{"compound": "amorphous HfO2 with 6.7 OH per nm²", "system": "tricarbonyl(trimethylenemethane)ruthenium adsorbed on a full inhibitor layer of ethanol (bound by EtOH + OH* → C2H5O* + H2O; 5.9 per nm²), less one molecule per cell,, 1.19 nm² cell", "method": "transition-state theory on HSE06-D3(BJ)//r2SCAN+rVV10", "remark": "not checked against measurements; one patch of a glass that a learned potential made; with estimated vibrations", "activation energy for molecular desorption from the Arrhenius equation at 250 °C [eV]": 0.57, "log10 of the first-order rate constant for molecular desorption in s⁻¹ at 150 °C": 10.7, "log10 of the first-order rate constant for molecular desorption in s⁻¹ at 250 °C": 12.0, "log10 of the first-order rate constant for molecular desorption in s⁻¹ at 350 °C": 12.9}
{"compound": "ZrH₃⁻(g) → ZrH₂(g) + H⁻(g)", "method": "ωB97M-V//ωB97X-D3(BJ)", "remark": "not checked against measurements; a ground state's spin is unsure", "energy of dissociation at 0 K [eV]": 3.08}
{"compound": "a-Ta₂O₅ (4.7 OH/nm²)", "system": "reaction MoCl5 → MoCl4* + Cl* at a full inhibitor layer of acetic acid (bound by AcOH + OH* → C2H3O2* + H2O; 3.9 per nm²), less one molecule per cell,, supercell area of 1.27 nm²", "method": "rev-vdW-DF2//r2SCAN+rVV10", "remark": "not checked against measurements; in the adsorbed product the ligand only bridges to the surface; one patch of a glass that a learned potential made; the slab has a lower form", "ΔE_rxn (separated reactants → adsorbed products) [eV]": -0.74}
{"compound": "product adduct in the gas-phase ligand-exchange reaction of MoCl₅ with Al(CH₃)₃ to give Mo(CH₃)Cl₄ and Al(CH₃)₂Cl", "system": "multiplicity = 2", "method": "PW6B95-D3(BJ)//ωB97X-D3(BJ)", "remark": "not checked against measurements", "H_rel (298 K, separated reactants as zero) [kJ/mol]": -168.7}